First-principles data

Hf2GeSb (R3m) by PBEsol => density of states within about 0.4 eV of the Fermi level 0.513 states/eV per atom
MnGe4Se5 (100) (I4), film 8.7 angstroms in thickness by r2SCAN (remark: doubtful: it includes the strain energy of another functional's geometry) => surface energy 0.26 J/m²
Cu2MgSnSTe3 (Cm) by GAM => computed band gap 0.38 eV
Cu2CdSiS3Se (Cm) by HSE06 => computed smallest direct gap 2.093 eV
Pd2NiGe4 (11-20) (R-3m), film 9.6 angstroms in thickness by optPBE-vdW (remark: doubtful: it includes the strain energy of another functional's geometry) => surface energy 0.94 J/m²
B1 AlN, Cl_N center, 12.5% Cl substitution by PBEsol+D3(BJ) (remark: doubtful) => net spin moment of the cell 0.335 μB, largest spin moment on one atom 0.019 μB
Au2Cu3 (P4/m), Ag_Au center, 1 of 12 replaced by r2SCAN => density of states within about 0.4 eV of the Fermi level 0.276 states/eV per atom
Pd4CrCu11 (Pmmm), middle pair by SevenNet-l3i5 (machine-learned potential) => interaction energy of the pair (negative for attraction) 0.066 eV
CdHg3S3Se (P1) by MACE-MPA-0 (machine-learned potential) => volume 27.9 Å³ per atom
MgPt2Al (P4/mmm), (110) surface, 4.1 Å film by HSE06 (remark: doubtful: it includes the strain energy of another functional's geometry) => surface energy 1.62 J/m²
YNiB4 (I4/mmm), Al substituting for B (3-fold site), 1 in 16 by LDA (remark: doubtful: it includes the strain energy of another functional's geometry) => substitution energy 2.65 eV
BaSrPtZn (R3m), (11-20) surface, 8.9 Å film by r2SCAN+SOC => work function 2.64 eV
ordered ZnS0.25Se0.75 (010) (Cm), film 9.8 angstroms in thickness by BEEF-vdW => ionization potential 6.03 eV
ZrSn3Te7S (Pm) by rev-vdW-DF2 (remark: doubtful: the cell and its end members may not have kept one structure) => energy of mixing from ZrSn3S8 and ZrSn3Te8 in the P2/m structure 7.109 meV/atom
Nb5Se4 (I4/m) by PBEsol+DMFT => largest lasting moment of a d shell in the paramagnet 0.096 μB, largest instantaneous moment of a d shell 1.706 μB
Mg14NiSn (Amm2), neutral V_Mg center (site 2 of 7), vs. pure elements, 32 atoms/cell by TM (remark: doubtful: it includes the strain energy of another functional's geometry) => defect formation energy 1.00 eV
W2S3Se (P21/m), sheet, 2 layers by vdW-DF => ionization potential 5.14 eV
BaZnSe2 (001) (Pnma), film 15.2 angstroms in thickness by HSE06 => electron affinity 2.96 eV
GaIrBa2N (P4/mmm, #123), bismuth atom occupying an iridium lattice site, 1 out of 6 by PBEsol => density of states within about 0.4 eV of the Fermi level 0.609 states/eV per atom
Mg2CdTeO6 (R3), neutral Te vacancy, 40-atom cell by PBEsol => net spin moment of the cell 6 μB, largest spin moment on one atom 0.719 μB
ordered K0.2Na0.8I (Immm) by HSE06 => computed smallest direct gap 4.578 eV
Rh4Co (110) (I4/m), film 4.2 angstroms in thickness by HSE06 => net moment 1.60 μB per atom
Sr2SnO4 (P42/ncm), Br_O center (site 3 of 3), 1 of 16 replaced by r2SCAN => lattice constant a 5.874 Å, lattice constant c 12.95 Å, mean distance from the doped site to its nearest neighbour 2.738 Å, change in volume per atom 7.222 %
MgSnGe2O6 (R3), 2D sheet, 2-layer slab by HSE06 => computed band gap 4.29 eV